Calculated properties

Crystal  Case  Theory  Remark  Result
SiH$_3$CH$_3$* → CH$_3$* + SiH$_3$* on CO-precovered (3.4 nm⁻²) Co/Si-terminated CoSi(100)  1.17 nm² cell  RPBE//rev-vdW-DF2  -  forward activation barrier from the adsorbed reactant 1.20 eV; E$_a$,rev (from separately adsorbed products) 1.16 eV; E$_{TS}$ relative to the gas-phase reactant 0.59 eV
BN  N primary knock-on atom (PKA), hexagonal BN structure, bonded to 3 B, 192-atom cell at 0 K, at r2SCAN+rVV10's lattice, kicked about 3° off [11-20], 33° from pointing at a bonded neighbour, on a line that passes 0.1 Å from the N atom 2.5 Å ahead, one trajectory after a recoil of 32.6 eV  r2SCAN molecular dynamics  -  primary knock-on atom (PKA) kinetic energy E$_k$ at a simulation time of 26.96 fs 1.59 eV; primary knock-on atom (PKA) kinetic energy E$_k$ at a simulation time of 39.43 fs 0.64 eV; primary knock-on atom (PKA) kinetic energy E$_k$ at a simulation time of 58.53 fs 0.38 eV; primary knock-on atom (PKA) kinetic energy E$_k$ at a simulation time of 87.07 fs 0.17 eV; primary knock-on atom (PKA) kinetic energy E$_k$ at a simulation time of 130.94 fs 0.22 eV; primary knock-on atom (PKA) kinetic energy E$_k$ at a simulation time of 195.63 fs 0.32 eV
splitting of surface-bound TiI₄ into adsorbed TiI₃ and one iodine adatom on the aluminum-terminated (110) face of Al₃Ti precovered with 17.1 hydrogen atoms per square nanometer  1.4 nm² cell  harmonic transition-state theory on RPBE//rev-vdW-DF2  the search may have missed a lower arrangement of the layer; may be too fast, as any rise to the separated fragments isn't counted  decadic logarithm of the reactive sticking coefficient at 300 °C in the absence of blocking by the layer -8.3
a single Co adatom on Au(111) under 1.5% of biaxial tension  -  transition-state theory on RPBE with r2SCAN+rVV10's prefactor  not checked against measurements; only a scale, as the barrier is under 3 kT  Γ$_{hop}$ per path in the easiest direction at 100 °C 2.7e+11 s⁻¹; Γ$_{hop}$ per path in the easiest direction at 250 °C 5.4e+11 s⁻¹; Γ$_{hop}$ per path in the easiest direction at 400 °C 8e+11 s⁻¹
polar Pca2₁ phase of ZrO$_2$ with 6.25 cat.% Sc and 3.12 cat.% Mo  stress-free, one quasi-random Zr29Sc2MoO64 cell, uniform polarization reversal with the polar and spacer layers swapping roles  r2SCAN+rVV10  the band's highest image may be no saddle; another path to the same state is lower  transition-state cell volume normalised by the number of cation sites 36.74 Å^3; theoretical electronic band gap (at the transition state) 2.8 eV
Hf on Si's site near the interface of monoclinic HfO2(001) on amorphous SiO2  1.6 Å into the amorphous SiO2 from interface 2, at a site bonded to 4 O, Fermi level at the VBM of monoclinic HfO2, against hcp Hf and Si  DFT-HSE06  one site in one model; includes a wider rearrangement of the stack; not converged with the cell's size; a hybrid's energy for a metal is a doubtful reference; not checked against measurements  formation energy (q = -2) 11.40 eV
a-InGaZnO (In:Ga:Zn = 3:2:1)  In atom (bonded to 6 O; 3.44 Å from the defect) at an O vacancy holding two H (charge 0; as two H on metals; the missing O was bonded to 2 In and 2 Ga; nearest metals Ga at 1.6 Å, Ga at 1.9 Å, In at 2.9 Å, In at 3.4 Å and In at 3.5 Å)  DFT-r2SCAN  not checked against measurements; a learned potential made the glass; includes a lasting rearrangement of the glass; with the core hole its sign may differ  In 1s BE shift (initial state only) vs. mean In BE of the defect-free film -0.30 eV; initial-state In 1s core-level binding energy shift relative to the same atom in the defect-free structure 0.08 eV
clean Si$_{0.75}$Ge$_{0.25}$(001)-2×1  band of the symmetric Si-H stretch of SiH2 bonded to Si (one mode per cell) at the reacting site after the step Si2H6(g) → Si2H5* + H* (at the two atoms of one dimer (bare Si and bare Si)), 2.4 nm² cell  r2SCAN+rVV10  not checked against measurements; the product may have lower forms  infrared intensity per cell for polarization perpendicular to the surface 4.4 km/mol
h-BN-like GaN with 8.33% Fe substitution on the cation sublattice, layers constrained to be planar  stress-free, one quasi-random Ga44Fe4N48 cell  r2SCAN+rVV10  -  CN_eff(Ga) 3.6; mean bond distance of Ga to its bonded neighbours 1.941 Å; CN_eff(Fe) 3.6; mean bond distance of Fe to its bonded neighbours 1.971 Å; CN_eff(N) 3.6; mean bond distance of N to its bonded neighbours 1.943 Å
amorphous InGaZnO4 with 6.9 OH per nm²  band of the antisymmetric deformation of CH3 bonded to Ga (4 modes per cell) at the reacting site before the step O-GaMe2* + H2O → O-GaMe(OH)* + CH4 (earlier: GaMe3 binds at O-H and loses Me as CH4), 1.2 nm² cell  DFT-PBEsol  not checked against measurements; one small patch, and a learned potential made the glass; noisy force constants  infrared intensity per cell for polarization perpendicular to the surface 3.3 km/mol
hexafluorobutadiene adsorbed on GaN(0001), with OH on three in four of the top Ga atoms and H2O on the rest  coverage 0.95 per nm², reacted: split into C4H2OF5 (with H2O from the surface, on O) and F (on Ga), 1 C-F bond opened  RPBE-D3//r2SCAN+rVV10  not checked against measurements; the slab has an unscreened polarization field; the surface is metastable, as it has a lower form; other products may be lower  adsorption energy with surface reaction, referenced to the gas-phase molecule (exothermic negative) -2.08 eV
Ir(111) with no preadsorbed species  band of the antisymmetric deformation of CH3 bonded to Ga (mixed with the antisymmetric deformation of CH3 bonded to Ir; 4 modes per cell) at the reacting site after the step GaMe3 → GaMe2* + Me*, 1.0 nm² cell  DFT-PBEsol  not checked against measurements; the product may have lower forms  infrared intensity per cell for polarization perpendicular to the surface 0.2 km/mol
(101) surface of α-cristobalite SiO$_2$ with a single-silanol density of 4.9 nm⁻²  N atom (in CH5GaN; bonded to 2 H and Ga; accepting an H bond from O) of the adsorbed product of the step O-GaMe2* + NH3 → O-GaMe(NH2)* + CH4 (earlier: GaMe3 binds at O-H and loses Me as CH4), coverage 0.61 per nm²  r2SCAN on r2SCAN+rVV10 geometries  the product may have lower forms  Bader charge on N in the ground state -1.36 e; Bader charge of N with the core hole (hole charge included) -1.26 e; Bader electron gain ΔN of the adsorbate in response to core ionization (overestimates the transferred charge) 0.19
elementary step TaI$_2$* → TaI* + I* on the Al-terminated (110) surface of Al$_3$Ta at a preadsorbed Al coverage of 17.2 nm⁻²  1.4 nm² cell  rev-vdW-DF2  this method missed its lab check on clean surfaces' barriers; the top lies below the separated reactants or products  E$_{TS}$(covered) − E$_{TS}$(clean), both relative to the gas phase -0.01 eV
a-InGaZnO (In:Ga:Zn = 3:1:1)  Zn atom (bonded to 4 O at 1.89 to 2.10 Å), defect-free, quenched sample 5  HSE06 on r2SCAN geometries  such values missed their lab check; a learned potential made the glass; the sign means little, as η is near 1  C_Q(⁶⁷Zn) 31.4 MHz
adsorbate-free AlN(11$\bar{2}$0)  reaction AsH3(g) → AsH2* + H* (dissociative adsorption; AsH2 goes to the Al atom and H to the N atom) at two bonded surface atoms (bare Al and bare N), 1.07 nm² cell  transition-state theory on rev-vdW-DF2//r2SCAN+rVV10  r2SCAN+rVV10 missed its lab check on barriers; a higher saddle may lie on the way  log10 of the reaction rate per free site (s⁻¹) from the gas phase at 1 Torr and 1100 °C 2.3; log10 of the reaction rate per free site (s⁻¹) from the gas phase at 1 Torr and 1350 °C 2.5; log10 of the reaction rate per free site (s⁻¹) from the gas phase at 1 Torr and 1600 °C 2.7; log10(k$_f$/s⁻¹) at 1100 °C starting from the adsorbed pre-reaction complex 9.9; log10(k$_f$/s⁻¹) at 1350 °C starting from the adsorbed pre-reaction complex 10.4; log10(k$_f$/s⁻¹) at 1600 °C starting from the adsorbed pre-reaction complex 10.7